We ran r2SCAN shifted to the HSE06 gap on MgMnHfS4 (No. 74) and found that its calculated absorption edge offset above E_g is 1.13 eV, its threshold energy for direct absorption of 10 per micrometer is 2.67 eV, its absorption coefficient at 589 nm from direct transitions is 0.24 per μm and its photovoltaic efficiency limit of a 0.5 μm film from direct optical transitions is 9.1 %. When CeCuGeH (No. 164) is calculated with DFT (r2SCAN), the number of electrons in occupied 5d states per Ce atom is 2.3, the DOS-weighted average of E − E_F over occupied Ce 5d states is -2.62 eV, the number of electrons in occupied 4f states per Ce atom is 1.1, the DOS-weighted average of E − E_F over occupied Ce 4f states is -0.48 eV, the number of electrons in occupied 3d states per Cu atom is 9.6 and the DOS-weighted average of E − E_F over occupied Cu 3d states is -3.23 eV. When KLi4Ag3Cl12 (No. 204) is calculated with DFT (r2SCAN), the nearest-neighbour Ag–Cl distance is 2.42 Å, the nearest-neighbour Li–Cl distance is 2.55 Å and the nearest-neighbour K–Cl distance is 3.42 Å. We ran DFT (r2SCAN) on SrPt3Ge2 (C2/m) and found that its atomic volume is 19 Å³/atom. When KLaPdO3 (C2/m) is calculated with GW (G0W0 from r2SCAN), the calculated lowest direct bandgap is 2.68 eV, the spectral weight of the quasiparticle peak at the VBM is 0.73, the renormalisation factor Z at the conduction-band minimum is 0.75, the calculated band gap with SOC is 2.24 eV and the calculated direct gap E_g,dir with spin-orbit coupling included is 2.68 eV. When Cs3PbMn2Br9 (No. 164) is calculated with r2SCAN+U+rVV10, the energy above the convex hull is 26 meV atom⁻¹, the ρ_calc is 4.69 g/cm^3 and the formation energy with SOC is -1.545 eV/atom. We ran r2SCAN+rVV10 on Ag3SnTe3 (No. 148) and found that its unscreened Drude plasma energy is 2.22 eV, its minimum unscreened plasma energy over polarizations is 1.58 eV, its lowest plasmon energy is 13.46 eV, its solar absorptance of an opaque sample is 57 %, its light transmittance τ_v of a 10 nm layer is 24 % and its spectral width of the indefinite-permittivity range is 0.00 eV. When TlAlI4 (P21/c) is calculated with r2SCAN+rVV10, the EFG V_zz (Tl) is -3.11 ×10²¹ V/m², the EFG asymmetry parameter η at the Tl site is 0.84, the EFG V_zz (Al) is -0.24 ×10²¹ V/m², the EFG asymmetry parameter η at the Al site is 0.67, the absolute value of eQV_zz/h at the aluminum nucleus is 0.836 MHz and the max. NQR freq. (Al) is 0.234 MHz. When MnTi5S10 (No. 164) is calculated with r2SCAN+rVV10, the bulk modulus divided by modulus of rigidity is 1.40, the longitudinal speed of sound is 5.01 km s⁻¹, the transverse wave speed c_T is 3.03 km s⁻¹, the average speed of sound is 3.35 km s⁻¹, the Θ_D is 377 K and the κ_min is 0.88 W/mK. We ran DFT (r2SCAN) on MgCuSn2P4 (No. 82) and found that its Cu-3d N(E_F) per eV per Cu atom is 0.62, its Sn-5s N(E_F) per eV per Sn atom is 0.011, its Sn-5p N(E_F) per eV per Sn atom is 0.081 and its P-3p N(E_F) per eV per P atom is 0.63. We ran DFT (r2SCAN) on Fr2In3 (No. 139) and found that its Re ε_r at 633 nm wavelength is 1.4 and its optical dielectric constant (imaginary part, 633 nm) is 20. When Ca2Rh5GaB2 (No. 127) is calculated with DFT (r2SCAN), the Ca-3d N(E_F) per eV per Ca atom is 0.10, the Rh-4d N(E_F) per eV per Rh atom is 0.33, the Ga-4s N(E_F) per eV per Ga atom is 0.010, the Ga-4p N(E_F) per eV per Ga atom is 0.24 and the B-2p N(E_F) per eV per B atom is 0.16.